DFT results

[HISS] monoclinic zirconium oxide (P21/c), F at an interstitial site (F(i)), net spin 2 μB at charge +1 and 1 μB at charge 0, in a metastable form at charge 0 (remark: the same atoms are lower as another defect): mass-weighted lattice relaxation ΔQ between the +1 and 0 charge states = 3.13 amu^½ Å, largest atomic displacement between the +1 and 0 charge states = 0.43 Å
[optB88-vdW//rev-vdW-DF2] Si-terminated CoSi2(111) with an adlayer of CH3, 1.12 nm² cell (remark: not checked against measurements; at best metastable in rev-vdW-DF2; a forced packing, past saturation): average binding energy per adsorbate at 12.6 per nm², with negative meaning bound = -1.35 eV
[r²SCAN] amorphous In-Ga oxide (In:Ga = 1:1), O atom (bonded to 2 In and 1 Ga; 3.29 Å from the defect) at an O vacancy (charge 0; the missing O was bonded to 2 In and 1 Ga; nearest metals Ga at 1.7 Å, In at 1.9 Å, In at 2.0 Å, Ga at 3.7 Å and In at 3.7 Å) (remark: such values missed their lab check; a learned potential made the glass; the structure isn't a minimum in HSE06): ¹⁷O QCC (C_Q) = 4.85 MHz, quadrupole asymmetry parameter η = 0.67
[RPBE] Zn at the Σ9 (114)[1-10] symmetric tilt grain boundary in bcc Mo, one solute atom per 0.84 nm² (remark: only its sign in r2SCAN was checked against measurements): Rice-Wang change in cleavage work per impurity atom (negative when embrittling), impurity at its minimum-energy site on either cleaved surface = -1.21 eV
[DD-PBE0] F_O defect in a-In-Ga-Zn-O with a cation ratio of In:Ga:Zn = 1:4:1, at an O site originally bonded to Ga at 1.82 Å, Ga at 1.83 Å, Zn at 2.02 Å (remark: a learned potential made the glass; not checked against measurements; one site in one model): ΔE_rxn of O vacancy filling (½F2 reference, charge 0 → +1, EF = EC, negative when favored) = -3.25 eV, ΔE_rxn of O vacancy filling (½F2 reference, charge +2 → +1, EF = EC, negative when favored) = -5.70 eV
[HSE06] alpha-quartz silicon(IV) oxide (P3221), Ag at an interstitial site (Ag(i)), net spin 1 μB at charge 0 and 0 μB at charge -1, in a metastable form at charge 0 (remark: one charge is never the lowest (negative U); such values missed their lab check): relaxation energy in charge state 0, from the equilibrium geometry of charge state -1 = 1.09 eV, SHR in charge state 0, from the geometry of charge state -1 = 26, energy of the effective phonon mode at charge 0, 1D configuration coordinate for the 0/-1 transition = 32 meV, relaxation energy in charge state -1, from the equilibrium geometry of charge state 0 = 1.19 eV, SHR in charge state -1, from the geometry of charge state 0 = 27, energy of the effective phonon mode at charge -1, 1D configuration coordinate for the 0/-1 transition = 36 meV
[LC-ωPBE-D3(BJ)/SMD//B3LYP-D4 with no outer waters] aqueous conversion of [RuO3(OH)(H2O)]⁻ (trigonal bipyramidal, triplet) to [RuO2(OH)3]⁻ (trigonal bipyramidal, triplet), balanced by liquid water (remark: not checked against measurements): standard Gibbs free energy change at 25 °C = 1.9 kJ mol⁻¹
[HSE06 on r²SCAN geometries] a-InGaZnO4 (low density, 4.75 g/cc), Ga atom (bonded to 4 O; 3.32 Å from the defect) at interstitial H (charge -1; as H on metal; nearest metals Zn at 1.7 Å, In at 2.2 Å, In at 2.2 Å, Ga at 2.9 Å and In at 3.3 Å) (remark: such values missed their lab check; a learned potential made the glass; usually not the lowest form at this charge; includes a lasting rearrangement of the glass): quadrupole interaction constant C_Q of the ⁷¹Ga nucleus = 8.9 MHz
[HSE06 ΔSCF on r²SCAN+rVV10 geometries] pristine Si0.5Ge0.5(100) with buckled dimers in a p(2×2) arrangement, surface Si atom (bonded to 2 Si and Ge, and to O of the adsorbate; 0.7 Å below the adsorbate-free surface's top heavy atom) beside intact adsorbed acetic acid, coverage 0.82 per nm² (remark: one random arrangement of the alloy): Si 2p3/2 core-electron binding energy (CEBE) from the adsorbate-free substrate's vacuum level on a scale anchored to one measured line = 105.12 eV, ΔEB(Si 2p3/2) relative to the substrate line = 0.89 eV
[transition-state theory on rev-vdW-DF2//r²SCAN+rVV10] Cu(111) (clean surface), reaction HfCl4 → HfCl3* + Cl* at a full inhibitor layer of acetic acid (bound by AcOH → C2H3O2* + ½ H2; 6.7 per nm²), 1.48 nm² cell, gas at 10 Pa (remark: not checked against measurements; from a constrained structure, not a true saddle; the inhibitors move aside, over an unknown barrier; the top may be a constrained point on the way into the layer; with estimated vibrations): log10 of the net rate per site in s⁻¹ at 150 °C, ignoring competing reactions = 4.0, log10 of the net rate per site in s⁻¹ at 250 °C, ignoring competing reactions = 2.9, log10 of the net rate per site in s⁻¹ at 350 °C, ignoring competing reactions = 0.6
[ωB97M-V/SMD//B3LYP-D4 with no outer waters] aqueous [ZrCl4(H2O)2], octahedral, singlet: lowest Zr–Cl bond order (Wiberg) = 0.79, maximum Zr–Cl bond order (Wiberg) = 0.92, lowest Wiberg index between zirconium and an aqua ligand = 0.33, highest WBI among the Zr–H2O bonds = 0.36
[transition-state theory on r²SCAN+rVV10] Ru(0001) (clean surface), reaction Ru(PhEt)(Et-chd) → Ru(PhEt)* + Et-chd* (Ru(PhEt)(Et-chd) = (1-ethyl-1,4-cyclohexadiene)(ethylbenzene)ruthenium) at a full inhibitor layer of butanethiol (bound by BuSH → C4H9S* + ½ H2; 5.7 per nm²), less one molecule per cell,, 1.57 nm² cell, gas at 10 Pa (remark: not checked against measurements; from a constrained structure, not a true saddle; the final products' energy is unknown; with estimated vibrations): log10 of the net rate per site in s⁻¹ at 150 °C, ignoring competing reactions = -50.9, log10 of the net rate per site in s⁻¹ at 250 °C, ignoring competing reactions = -41.2, log10 of the net rate per site in s⁻¹ at 350 °C, ignoring competing reactions = -34.6
[B3LYP-D4/C-PCM] first transition state in the aqueous cleavage of the Si-H bond of SiH-H on an edge of a ten-atom cage cut from silicon and capped with H, as on a (100) face (a cluster model of silicon) by HF2⁻, 3 further explicit waters, etchant at 1 mol/L, associative path; at this point: Si-F forms (remark: a structure keeps a stray imaginary mode; the vibrations don't confirm a saddle): interatomic distance r(Si-H) for the bond to the departing group = 1.550 Å, magnitude of the unstable-mode frequency = 19 cm-1, d(Si–F) of the forming bond = 2.025 Å, angle θ between the incipient bond and the bond to the leaving group (LG) = 178 deg
[r²SCAN] single O atom inserted into amorphous W4N, in one cell, at the most stable site, with nearby atoms W 2.05, W 2.06, W 2.10, W 2.16 Å away, without zero-point energy (remark: not checked against measurements; a learned potential made the glass): energy of solution per solute atom at the most favorable site with respect to gas-phase triplet O2 = -2.94 eV
[GGA-PBEsol] otherwise hydrogen-terminated Si(111) surface, band of the Si-Ge stretch of GeH3 bonded to Si (mixed with the motion of the slab's own bonds; one mode per cell) at the reacting site after the step GeH4(g) → GeH3* + H* (at two neighbouring top atoms (bare Si and bare Si)), 1.2 nm² cell (remark: the product may have lower forms): mean bond length ⟨r⟩ of the stretching bonds = 2.380 Å
[PBEsol on r²SCAN+rVV10 geometries] cubic MgO (100) slab model (rock salt, Fm-3m, 8 cation layers, no substrate), 2×2 cell, with 2 H2O taken up on each face per 35 Å² cell (remark: not checked against measurements): energy relative to the bulk rock salt (Fm-3m) phase and free H2O at 0 K = 47.8 meV per cation
[optB88-vdW//rev-vdW-DF2] *CH2NH → *CH2 + *NH on the Al-terminated (100) facet of RuAl (remark: not checked against measurements): reaction energy relative to isolated adsorbed species, without coadsorbate interactions = 0.10 eV
[binary-encounter-Bethe (BEB) theory on Hartree-Fock orbitals with an ωB97M-V threshold] gaseous HfCl3(OEt), name: trichloro(ethoxo)hafnium (remark: not checked against measurements; Hartree-Fock's electronic state may differ from DFT's): Maxwellian electron-impact ionization rate coefficient at Te = 2 eV = 2.8e-16 m³/s, Maxwellian electron-impact ionization rate coefficient at Te = 3 eV = 2.9e-15 m³/s, Maxwellian electron-impact ionization rate coefficient at Te = 5 eV = 2.2e-14 m³/s, Maxwellian electron-impact ionization rate coefficient at Te = 10 eV = 1.3e-13 m³/s
[optB88-vdW//r²SCAN+rVV10] TiN(111) + 1 ML O (next-layer N sites) + 1/3 ML H (on O), reaction O-H* + AlMe3 → O-AlMe2* + CH4 (AlMe3 = trimethylaluminium), 0.93 nm² cell (remark: not checked against measurements): final-state energy with products adsorbed, relative to reactants at infinite separation = -2.31 eV, energy of the separated products relative to the separated reactants = -2.06 eV, ΔEr for non-interacting reactants going to non-interacting products, with the surface annealed = -2.44 eV, by-product desorption energy = 0.24 eV
[LAK on r²SCAN geometries] amorphous In-Zn-O with In:Zn = 1:3, O atom (bonded to 2 In and 2 Zn; 3.56 Å from the defect) at an O vacancy (charge 0; the missing O was bonded to 1 In and 3 Zn; nearest metals Zn at 1.7 Å, Zn at 1.8 Å, In at 2.0 Å, Zn at 2.4 Å and In at 3.3 Å) (remark: such values missed their lab check; a learned potential made the glass): ¹⁷O QCC (C_Q) = -1.02 MHz
[LAK ΔSCF on r²SCAN geometries] amorphous Ta2O5 film with TiN(001) top and bottom electrodes and 5.2 × 10¹⁴ cm⁻² of extra oxygen, O atom (bonded to 3 Ta at 1.98 to 2.18 Å; 4.8 Å into the amorphous Ta2O5 from the electrode's outer plane) in a stack (remark: atoms' shifts narrowly missed their lab check; one small model of the interface; the oxide's binding energies are probably too high): O 1s core-electron binding energy (CEBE) from the Fermi level, with one-line calibration to experiment = 530.60 eV
[LAK on r²SCAN geometries] amorphous Ga-Zn oxide (Ga:Zn = 5:1), O atom (neighbours Ga at 1.86 Å (which has 4 O), Zn at 1.94 Å (4 O), Ga at 2.03 Å (4 O); 2.26 Å from the defect) at an O vacancy holding two H (charge +1; as one H on metal and a hydroxyl; the missing O was bonded to 3 Ga; nearest metals Ga at 1.8 Å, Ga at 1.9 Å, Ga at 2.3 Å, Zn at 2.8 Å and Ga at 3.0 Å) (remark: not checked against measurements; a learned potential made the glass; this form is never the stable one in HSE06): contact hyperfine parameter for O-17 = -88.0 MHz, smallest-magnitude ¹⁷O A-tensor principal component = -75.0 MHz, intermediate-magnitude ¹⁷O A-tensor principal component = -75.0 MHz, ¹⁷O hyperfine principal value (largest in magnitude) = -114 MHz
[transition-state theory on HSE06-D3(BJ)//r²SCAN+rVV10] amorphous MoO3 with an OH density of 4.1 nm⁻², as a model of native Mo oxide, pyridine adsorbed, 1.46 nm² cell, gas at 10 Pa (remark: not checked against measurements; one patch of a glass that a learned potential made): log10 θ_mol,eq (fractional, non-reactive) at 250 °C = -5.2
[r²SCAN-D4/SMD//B3LYP-D4] aqueous reaction Si(NH2)(OH)2-N(SiH3)2 + HF2⁻ (Si–N scission, SiN_x cluster model), 3 further explicit waters, etchant at 1 mol/L, associative path (remark: this method missed its lab check; the change with temperature is unreliable; probably overstates the barrier, as another protonated group would leave first; ωB97M-V's Si-N barriers are far below those from measured etch rates): log10(k_Eyring/s⁻¹) per bond at 80 °C with 1 mol/L etchant = 4.8